Calculated properties

GGA-PBE run on orthorhombic PdAuSn8 (C222) finished: distance from gold to the furthest atom in its first coordination sphere = 2.933 Å
GGA-PBE run on orthorhombic Na4Au2SbAs (Amm2) finished: distance from gold to the furthest atom in its first coordination sphere = 2.999 Å
DFT-LDA run on orthorhombic AuAg2In3 (Amm2), -1% uniaxial deformation along [100] finished: distance from gold to the furthest atom in its first coordination sphere = 3.296 Å, average transverse strain = 0.538 %
GGA-PBEsol run on AuCu3Sn4 (P2/m), -1.5% uniaxial strain along [100] finished: distance from gold to the furthest atom in its first coordination sphere = 2.811 Å, average transverse strain = 0.411 %
GGA-PBEsol run on monoclinic Au3InBi (P2/m), biaxially strained by -3% in the (001) plane finished: distance from gold to the furthest atom in its first coordination sphere = 3.699 Å, strain perpendicular to the (001) plane = 5.134 %
GGA-PBEsol run on monoclinic Sc2Nb2AuCu (Cm), biaxially strained by +0.75% in the (001) plane finished: distance from gold to the furthest atom in its first coordination sphere = 3.243 Å
GGA-PBEsol run on orthorhombic Pd5AuSn2 (Amm2), under 12 GPa pressure finished: distance from gold to the furthest atom in its first coordination sphere = 2.865 Å, dilatation ΔV/V = -5.730 %
GGA-PBEsol run on orthorhombic CoAuGeSi (Pmn21), biaxially strained by -3.6% in the (010) plane finished: distance from gold to the furthest atom in its first coordination sphere = 3.005 Å, strain perpendicular to the (010) plane = 4.596 %
GGA-PBE run on orthorhombic Au4In3Sn (Pmm2) finished: distance from gold to the furthest atom in its first coordination sphere = 3.191 Å
GGA-PBE run on monoclinic AuCuSnBi (P2/m), +0.8% uniaxial deformation along [010] finished: distance from gold to the furthest atom in its first coordination sphere = 2.966 Å
GGA-PBEsol run on Au2P3 (C2/m), +0.8% uniaxial strain along [010] finished: distance from gold to the furthest atom in its first coordination sphere = 2.347 Å, average transverse strain = -0.329 %